Simulation summary

[transition-state theory on ωB97M-V//r2SCAN+rVV10] a-SiO2 slab with 4.1 surface OH per nm², reaction O-H* + RuCp2 → O-Ru(C5H5)* + CpH (RuCp2 = bis(cyclopentadienyl)ruthenium) at a full inhibitor layer of (dimethylamino)trimethylsilane (bound by SiMe3(NMe2) + H* → SiC3H9* + C2H7N; 2.8 per nm²), at a gas pressure of 10 Pa, in a 1.45 nm² simulation cell (remark: not checked against measurements; one patch of a glass that a learned potential made; the slab has a lower form; with estimated vibrations): log10 of the net turnover frequency in s⁻¹ at 150 °C, neglecting competing reactions = -41.7, log10 of the net turnover frequency in s⁻¹ at 250 °C, neglecting competing reactions = -33.8, log10 of the net turnover frequency in s⁻¹ at 350 °C, neglecting competing reactions = -28.5
[r2SCAN+rVV10] wurtzite Al0.75Sc0.25N with 8.33% Zn on the cation sublattice and 8.33% O on the anion sublattice, cell and ions relaxed to zero stress, single Al32Sc12Zn4N44O4 SQS cell: Bader charge of Al (average) = 2.50 e, Bader charge of Zn (average) = 1.11 e, Bader charge of Sc (average) = 1.90 e, Bader charge of N (average) = -2.30 e, Bader charge of O (average) = -1.51 e
[r2SCAN-D4//ωB97X-D3(BJ)] the gas-phase dissociative ionization e⁻ + iPrNH2 → CH3CHNH2 + CH3⁺ + 2 e⁻, parent molecule: isopropylamine: thermochemical reaction threshold ΔE(0 K) = 13.25 eV
[PBEsol on r2SCAN geometries] a-HfO2/a-SiO2 capacitor with TiN(001) top and bottom electrodes and an extra 1.7 O atoms per nm², C on O's site (2.1 Å into the amorphous HfO2 from the electrode's outer plane; nearest its centre are C at 0.0 Å, Ti at 1.9 Å and Hf at 2.0 Å) in a stack (remark: atoms' shifts narrowly missed their lab check; one small model of the interface; includes a wider rearrangement of the stack): initial-state contribution to the defect-induced N 1s binding-energy shift ΔEB of an individual atom 2.9 Å from the defect center (algebraically higher of 2 distinct shifts at that distance) = -0.08 eV, defect-induced O 1s core-level binding energy shift (initial-state approximation, mean of 2 atoms at 3.0 Å from the defect centre) = -0.08 eV, defect-induced ΔEB(N 1s) (initial state, one atom 3.1 Å from the defect center, lower of 2 distinct values there) = -0.18 eV, initial-state contribution to the defect-induced N 1s binding-energy shift ΔEB of an individual atom 3.1 Å from the defect center (algebraically higher of 2 distinct shifts at that distance) = -0.12 eV, defect-induced initial-state O 1s core-level shift for one atom 3.2 Å from the defect center = -0.11 eV, defect-induced initial-state O 1s core-level shift for one atom 3.3 Å from the defect center = -0.11 eV
[r2SCAN] amorphous InGaZnO_x (In/Ga/Zn molar ratio 3/1/1), O atom (bonded to 2 In and 1 Ga; 2.90 Å from the defect) at an O vacancy (charge 0; the missing O was bonded to 3 In and 1 Ga; nearest metals Ga at 1.6 Å, In at 1.8 Å, In at 2.4 Å, In at 2.7 Å and In at 3.4 Å) (remark: such values missed their lab check; a learned potential made the glass): ¹⁷O quadrupole coupling C_Q (eQV_zz/h) = 5.69 MHz, η (EFG) = 0.79
[r2SCAN on r2SCAN+rVV10 geometries] bare monoclinic HfO2(-111), C atom (bonded to H and 2 C; one of 5 alike) of intact adsorbed aniline, coverage 0.76 per nm²: initial-state Bader charge of C (no core hole) = -0.03 e, Bader atomic charge q(C) in the core-hole final state, hole charge counted = -1.27 e, Bader electrons gained by the adsorbate upon core-hole creation (overestimates the charge transfer) = 0.14, CLS_max − CLS_min for C 1s over like atoms (initial state) = 0.13 eV
[ωB97M-V/SMD//B3LYP-D4] Ge–Ge bond rupture on NH2O⁻ attack in aqueous medium (germanium represented by the cluster GeH2(GeH3)–GeH3), explicit solvation by 3 extra waters, 1 molar etchant, direct channel, not via an adduct (remark: this method missed its lab check; no saddle was found, so a constrained structure stands in for it): electronic energy of the first transition state relative to the separated reactants (Ge-O forms and Ge-Ge breaks) = 26.8 kJ/mol
[HSE06 ΔSCF on r2SCAN+rVV10 geometries] amorphous Al2O3 surface with OH at an areal density of 7.2 nm⁻², C atom (bonded to 3 H and C; one of 3 alike) of intact adsorbed AlEt3, coverage 0.90 × 10¹⁴ cm⁻² (remark: its lab check passed, but had no case like this; one small patch, and a learned potential made the glass; the surface is metastable, as it has a lower form): EB(C 1s) (adsorbate-free surface E_vac = 0, calibrated to one experimental line) = 289.01 eV
[HSE06 on r2SCAN geometries] amorphous InGaZnO_x (In/Ga/Zn molar ratio 1/3/6), O atom (bonded to 1 Ga and 3 Zn; 3.55 Å from the defect) at interstitial H (charge -1; as H on metal; nearest metals Ga at 1.6 Å, Ga at 2.3 Å, Zn at 2.6 Å, Zn at 3.1 Å and Zn at 3.3 Å) (remark: such values missed their lab check; a learned potential made the glass; usually not the lowest form at this charge): ¹⁷O quadrupole coupling C_Q (eQV_zz/h) = 1.32 MHz
[rev-vdW-DF2] CH2C(O)O* on Ru(0001) (remark: this method missed its lab check): ΔE_form with CH4, H2O and H2 gases as the energy reference = 1.60 eV
[HSE06 ΔSCF on r2SCAN geometries] amorphous InGaZnO_x (In/Ga/Zn molar ratio 1/1/2), O atom (neighbours Ga at 1.92 Å (which has 4 O), Zn at 1.99 Å (4 O), Zn at 2.06 Å (4 O), In at 2.28 Å (6 O); 2.36 Å from the defect) at an O vacancy holding one H (charge +1; as H on metal; the missing O was bonded to 2 Ga and 1 Zn; nearest metals Ga at 1.7 Å, Ga at 1.9 Å, Zn at 2.0 Å, In at 3.2 Å and Zn at 3.4 Å) (remark: not checked against measurements; a learned potential made the glass; without the cell's charged background, about 0.2 eV higher per unit of positive charge): O 1s binding energy relative to the average for oxygen in the defect-free film = 0.39 eV
[binary-encounter-Bethe (BEB) theory on Hartree-Fock orbitals with an ωB97M-V threshold] gaseous TaOI2, name: diiodooxotantalum (remark: not checked against measurements; Hartree-Fock's electronic state may differ from DFT's): total electron ionization (EI) cross-section maximum = 15.0 Å², electron kinetic energy at the ionisation cross-section peak (E_peak) = 62 eV
[ωB97M-V//ωB97X-D3(BJ)] gas-phase ion-pair formation e⁻ + CoCl2(PMe3) → CoCl(PMe3)⁺ + Cl⁻ + e⁻ (remark: not checked against measurements): thermochemical reaction threshold ΔE(0 K) = 7.06 eV
[ωB97M-V//ωB97X-D3(BJ)] gas-phase dissociation Mo(CO)5(PMe3) → Mo(CO)5 + PMe3 (remark: not checked against measurements): D_0 = 1.93 eV
[transition-state theory on rev-vdW-DF2//r2SCAN+rVV10] pristine C54-TiSi2(001), reaction MoO2Cl2 → MoO2Cl* + Cl* at a full inhibitor layer of butanal (bound by butanal → C4H7O* + H*; 3.8 per nm²), less one molecule per cell,, at a gas pressure of 10 Pa, in a 1.57 nm² simulation cell (remark: not checked against measurements; an unconfirmed saddle; other bonds change too; the inhibitors move aside, over an unknown barrier; the product can fall back, so it assumes a further step that takes 1 s; the slab has a lower form; with estimated vibrations): log10 of the net turnover frequency in s⁻¹ at 250 °C, neglecting competing reactions = 4.2, log10 of the net turnover frequency in s⁻¹ at 400 °C, neglecting competing reactions = 3.9, log10 of the net turnover frequency in s⁻¹ at 550 °C, neglecting competing reactions = 3.4
[r2SCAN on HSE06 geometries] monoclinic ZrO2 (P21/c), Cl on O's site next to a vacancy of O, charge -2, spin 1/2, on the O site with 4 Zr at a mean 2.21 Å and the O site with 3 Zr at a mean 2.09 Å, about C1 symmetry, nucleus: Zr with 5 O at 2.13 to 2.45 Å and 1 Cl at 2.41 Å, 3.19 Å from the atom with the most spin: net unpaired spin inside the atomic Voronoi polyhedron = 0.207 electrons
[r2SCAN] Cl-for-Si substitution at the CSL interface of tetragonal WSi2(110) and TiN(111) (N-terminated), 1 solute per 0.71 nm², 4:9 surface unit cell match, twist angle 0.2°, TiN strain 1.2% and 0.4% (remark: not checked against measurements; an idealized interface, with no sites tried inside the TiN): E_seg,FS (substitutional site in bulk WSi2, solute on the WSi2 fracture surface, negative if favourable) = -6.95 eV
[ωB97M-V/SMD//B3LYP-D4] wet-etch step in which aqueous H2F3⁻ breaks the Si-O bond of the SiO2 cluster model Si(OSiH3)F2-OSiH3, with 3 extra explicit water molecules and 1 M etchant, via an associative route (remark: this method missed its lab check): G(TS4) − G(separated reactants) for Si-O cleavage at 25 °C = 6.7 kJ mol⁻¹, G_rel of the product complex (25 °C, reference: infinitely separated reactants) = -8.8 kJ mol⁻¹
[r2SCAN] Al_ad on fcc Al(110), ideal truncation of the bulk crystal (remark: this method missed its lab check; this ideal face wouldn't be stable in equilibrium): energy barrier to migration parallel to [-110] = 0.45 eV, diffusion barrier Em perpendicular to [-110] = 0.62 eV
[HSE06] wurtzite AlN, Sn_{Al}, ground-state structure at each charge state q (remark: not checked against measurements): relaxation volume at charge -1, Fermi level at the top of the valence band = 14.2 Å3, charge-state -1 relaxation volume, Fermi level pinned to the conduction band edge = 7.2 Å3, change in formation energy per unit tensile biaxial strain in the (001) plane for charge state -1 with the Fermi level at the valence band maximum = -282 meV/%, rate of change of formation energy with axial tensile strain, stress applied along [100] only, charge -1, electron chemical potential at the valence band maximum = -100 meV/%
[scalar-relativistic r2SCAN] an isolated pair of neutral Xe and Cs atoms, lowest electronic state found: energy of the second-lowest electron configuration found relative to the lowest at r = 1.2 Å = 0.21 eV, energy of the second-lowest electron configuration found relative to the lowest at r = 1.3 Å = 0.09 eV, energy of the second-lowest electron configuration found relative to the lowest at r = 1.4 Å = 0.67 eV, energy of the second-lowest electron configuration found relative to the lowest at r = 1.5 Å = 0.93 eV, energy of the second-lowest electron configuration found relative to the lowest at r = 1.6 Å = 0.25 eV
[scalar-relativistic Hartree-Fock] an isolated pair of neutral P and Sn atoms, lowest electronic state found, relative to the separate atoms (remark: not checked against measurements): two-body interaction energy at 2 Å separation = 0.823 eV, two-body interaction energy at 2.2 Å separation = -0.508 eV
[HISS] oxygen vacancy with 2 incorporated hydrogen atoms near the interface of amorphous HfO2 on amorphous In2O3, in the amorphous HfO2, 5.4 Å away from interface 1 (remark: one site in one model; a nearby site is lower; a lower state of another sort isn't counted; a lower structure may be missing; the passivant doesn't stay bonded at the defect; not checked against measurements): energy required to remove 2 H as free atoms, with EF at the VBM of amorphous In2O3 = 11.54 eV, E_bind(2 H) referenced to free atoms, positive for binding, at EF = midgap of a-In2O3 = 8.58 eV, energy released on binding 2 free H atoms, for EF = E_CBM of amorphous In2O3 = 5.62 eV
[rev-vdW-DF2] CH3NC* on Cu(111): shortest adsorbate-to-substrate C–Cu bond distance = 1.97 angstrom, longest C–N bond in the adsorbed species = 1.43 angstrom, longest C–H bond in the adsorbed species = 1.11 angstrom